Computed values

K3LaBr6 (space group R-3), (11-20) surface, 8.2 Å film by DFT-HSE06 -> computed energy gap 5.27 eV